B19 MoRh [Pmma, orthorhombic]
functional: r2SCAN meta-GGA
remark: the lattice has imaginary phonons at 295 K in one or more functionals
a: 4.4046 Å
unit cell dimension b: 2.7348 Å
cell length c: 4.809 Å

perovskite (SrTiO3)_4 containing 1 Sr-site La and 1 Ti-site Al, (110) thin film with 0% in-plane biaxial strain, most stable arrangement tested, P1 phase, a ≤ b in pseudocubic notation
functional: r²SCAN+rVV10
remark: not checked against measurements; for one orientation of the dopants; its symmetry isn't settled
a: 3.861 Å
unit-cell dimension b: 3.861 Å
unit-cell dimension c: 3.865 Å
V/f.u.: 57.62 Å^3
mean interoctahedral B–X–B bond angle: 172.1 degrees
maximum deviation from 90° of the angles between lattice vectors: 0.1 degrees

180° domain wall on the (010) plane of Pca2_1 Hf0.889La0.056Ta0.056O2, continuous tetragonal order, polar layers lined up across the wall, single disorder realization, 216 sites
functional: r²SCAN+rVV10
a-axis length of the single-domain crystal: 5.252 Å
lattice constant b (of a single domain): 5.056 Å
unit-cell parameter c in the single-domain state: 5.073 Å

a (001) superlattice of rutile TiO2 and HfO2, 2 and 1 cation planes in turn, stress-free, space group P21/c, the ideal rutile cell's axes a ≤ b
functional: DFT (PBEsol)
remark: not checked against measurements; the rutile cell can't hold a distortion that may lower it; functionals give different space groups
a: 4.674 Å
unit-cell dimension b: 4.676 Å
unit-cell dimension c: 3.034 Å
V/f.u.: 33.15 Å^3